DFT results

Task: estimate the optB88-vdW//rev-vdW-DF2 result for the surface reaction Al(CH3)2Cl(ads) + ScBr3(ads) → Al(CH3)2BrCl(ads) + ScBr2(ads) on Al/Sc-terminated Al3Sc(111) (remark: the same calculation in rev-vdW-DF2 missed its lab check; a lower path, on which other bonds change too, may exist; only an estimate, as no saddle converged).
Answer: activation barrier from the separately adsorbed reactants 1.37 eV

Task: estimate the RPBE//rev-vdW-DF2 result for the surface reaction CH2CHCHCHCHCHCC(ads) + O(ads) → CHCHCHCHCHCHCC(ads) + OH(ads) on Cu(111).
Answer: activation barrier from the separately adsorbed reactants 1.27 eV

Q: What does rev-vdW-DF2 give for the reaction BH3* + Cl* → BH2* + HCl* on Mo(110) precovered with 8.9 Cl per nm² (1.12 nm² cell) (remark: this method missed its lab check on clean surfaces' barriers; the layer rearranges into a higher form than its reference, and a lower one may exist)?
A: The activation barrier from the separately adsorbed reactants is 1.16 eV and the reverse activation barrier from the separately adsorbed products is 0.76 eV.

Task: estimate the optB88-vdW//rev-vdW-DF2 result for the elementary step *HCl + *O → *OH + *Cl on the Ni-terminated (100) surface of δ-phase Ni2Si (b < a < c setting) (remark: the same calculation in rev-vdW-DF2 missed its lab check).
Answer: activation barrier from the separately adsorbed reactants 0.19 eV

Q: What does rev-vdW-DF2 give for Ti(N(CH3)2)2Cl2* + Al(CH3)2* → Ti(N(CH3)2)2Cl* + Al(CH3)2Cl* on the Al-terminated γ-TiAl(110) surface (remark: this method missed its lab check)?
A: The activation barrier from the separately adsorbed reactants is 0.52 eV.

Task: estimate the rev-vdW-DF2 result for the Langmuir–Hinshelwood step cyclo[C(C(CH2)2)CH(O)CHC(CH2)CHCH](a) + O(a) → cyclo[C(C(CH2)2)CH(O)CHC(CH)CHCH](a) + OH(a) over Ru(0001) (remark: this method missed its lab check).
Answer: activation barrier from the separately adsorbed reactants 1.99 eV

Task: estimate the rev-vdW-DF2 result for NH* + O* → OH* + N* on Rh(111) (remark: this method missed its lab check).
Answer: activation barrier from the separately adsorbed reactants 1.56 eV

Q: What does r2SCAN+rVV10//rev-vdW-DF2 give for the reaction Ni(EtCp)* + O* → Ni(cyclo[C(CHCH3)CHCHCHCH])* + OH* on Ni(111) (remark: the same calculation in rev-vdW-DF2 missed its lab check; the barrier may be too low, as DFT didn't follow the whole path)?
A: The activation barrier from the separately adsorbed reactants is 0.79 eV.

Task: estimate the RPBE//rev-vdW-DF2 result for the reaction W(C6H6)2* + O* → W(cyclo[CCHCHCHCHCH])(C6H6)* + OH* on W(110).
Answer: activation barrier from the separately adsorbed reactants 1.38 eV

Task: estimate the RPBE//rev-vdW-DF2 result for the reaction Ir(acac)(CO)2* + H* → Ir(CO)2* + Hacac* on Ir(111) (Hacac: acetylacetone (enol), acac: acetylacetonate) (remark: the saddle is only one stage's, and another may be higher; DFT didn't follow the whole path; the saddle is mainly another motion than the bond's breaking).
Answer: activation barrier from the separately adsorbed reactants 1.98 eV

Task: estimate the RPBE//rev-vdW-DF2 result for the formation of HCl* and Pt* from PtCl* and H* on the Si-terminated (011) surface of PtSi (lattice constants b < a < c) (remark: only an estimate, as no saddle converged; the top lies below the separated reactants or products).
Answer: activation barrier from the separately adsorbed reactants 1.68 eV

Task: estimate the r2SCAN+rVV10//rev-vdW-DF2 result for MoOCl4* + SiH3* → MoOCl3* + SiH3Cl* on Mo5Si3(110) (Si termination) (remark: the same calculation in rev-vdW-DF2 missed its lab check; further bonds break past the saddle).
Answer: activation barrier from the separately adsorbed reactants 1.70 eV

Q: What does optB88-vdW//rev-vdW-DF2 give for the reaction of adsorbed Si3H8 with adsorbed F to form adsorbed SiH3SiH2SiH2 and adsorbed HF on the Si-terminated (111) surface of TiSi2 in the C54 structure (remark: the same calculation in rev-vdW-DF2 missed its lab check)?
A: The activation barrier from the separately adsorbed reactants is 1.55 eV.

Task: estimate the RPBE//rev-vdW-DF2 result for the reaction of Al(C2H5)* with H* forming Al* and C2H6* on Al/Co-terminated CoAl(110).
Answer: activation barrier from the separately adsorbed reactants 2.03 eV

Task: estimate the optB88-vdW//rev-vdW-DF2 result for the reaction of adsorbed Ru(CH3CH(CH2)CH3)Cl3 with adsorbed H to give adsorbed RuCl3 and CH3CH(CH3)CH3 on Al-terminated RuAl(100) (remark: the same calculation in rev-vdW-DF2 missed its lab check; a lower minimum lies just before the saddle).
Answer: activation barrier from the separately adsorbed reactants 0.41 eV

Task: estimate the r2SCAN+rVV10//rev-vdW-DF2 result for the surface reaction Al(CH3CH(CH2)CH3)2(ads) + CuCl(ads) → Al(CH3CH(CH2)CH3)2Cl(ads) + Cu(ads) on θ-CuAl2(001) with Al termination (remark: the same calculation in rev-vdW-DF2 missed its lab check; the saddle has no imaginary mode on a rigid slab; the surface itself rearranges).
Answer: activation barrier from the separately adsorbed reactants 0.33 eV

Q: What does r2SCAN+rVV10//rev-vdW-DF2 give for the WF6* + Si* -> WF5* + SiF* step on the Si-terminated tetragonal WSi2(112) slab (remark: the same calculation in rev-vdW-DF2 missed its lab check; DFT didn't follow the whole path)?
A: The activation barrier from the separately adsorbed reactants is 1.36 eV.

Task: estimate the r2SCAN+rVV10//rev-vdW-DF2 result for the H2O* + I* → HI* + OH* step on the (110) surface of IrAl with mixed Al/Ir termination (remark: the same calculation in rev-vdW-DF2 missed its lab check; the saddle is mainly another motion than the bond's breaking).
Answer: activation barrier from the separately adsorbed reactants 1.38 eV

Q: What does optB88-vdW//rev-vdW-DF2 give for the reaction Co(Cp)* + H* → Co* + CpH* on Si-terminated CoSi2(111) (remark: the same calculation in rev-vdW-DF2 missed its lab check; the saddle is only one stage's, and another may be higher; DFT didn't follow the whole path)?
A: The activation barrier from the separately adsorbed reactants is 1.79 eV.

Q: What does r2SCAN+rVV10//rev-vdW-DF2 give for the Ti(NH)Cl* + H* → Ti(NH)* + HCl* step on the (100) surface of TiN with mixed N/Ti termination (remark: the same calculation in rev-vdW-DF2 missed its lab check; the saddle is only one stage's, and another may be higher; freeing the products takes more than this barrier; a lower minimum lies just before the saddle; DFT didn't follow the whole path; a reactant or product has no intact minimum)?
A: The activation barrier from the separately adsorbed reactants is 2.61 eV.

Q: What does rev-vdW-DF2 give for the surface reaction Al(C2H5)3Cl(ads) + NiCl(ads) → Al(C2H5)2Cl(ads) + Ni(C2H5)Cl(ads) on Al/Ni-terminated NiAl(110) (remark: this method missed its lab check; only an estimate, as no saddle converged)?
A: The activation barrier from the separately adsorbed reactants is 0.05 eV.

Task: estimate the RPBE//rev-vdW-DF2 result for the reaction Al(CH3)3Cl* + TiCpCl2* → Ti(CH3)CpCl2* + Al(CH3)2Cl* on Al-terminated Al3Ti(110) (remark: only an estimate, as no saddle converged).
Answer: activation barrier from the separately adsorbed reactants 1.13 eV

Task: estimate the RPBE//rev-vdW-DF2 result for the reaction Mo(N(CH3)2)(NH)* + H* → Mo(NH)* + HN(CH3)2* on Mo/N-terminated β-Mo2N(001) (remark: the saddle is only one stage's, and another may be higher; a much lower path may exist; DFT didn't follow the whole path).
Answer: activation barrier from the separately adsorbed reactants 1.77 eV